Simulation summary

gold at the coincidence-lattice interface of ruthenium (0001) with the titanium-terminated (111) face of TiN, solute replacing Ru, d = 1.2 Å from the interface plane, solute density 1/1.01 nm⁻², coincidence cell 16:13, twist 13.9°, ε(TiN) = 0.3%, 0.3% by r2SCAN meta-GGA (remark: not checked against measurements; an idealized interface, with no sites tried inside the TiN) → segregation energy ΔE_seg from a bulk Ru substitutional site (negative if bound) -0.73 eV
Mg in the Σ7 (0001) twist grain boundary of HCP Ru, substitutional at the most compressed Ru site, one solute per 1.33 nm² by r2SCAN meta-GGA (remark: this method missed its lab check) → segregation energy ΔE_seg from a bulk Ru substitutional site (negative if bound) -0.16 eV
S at the Ru(0001)/Ta-terminated WC-type TaN(0001) coincidence interface, areal solute density 1/1.01 nm⁻², commensurate 16:13 surface cells, θ = 13.9°, ε(TaN) = 2.2%, 2.2% by DFT (PBEsol) (remark: not checked against measurements; an idealized interface, with no sites tried inside the TaN) → minimum segregation energy over all sites, relative to a substitutional site in bulk Ru (negative if bound) -1.83 eV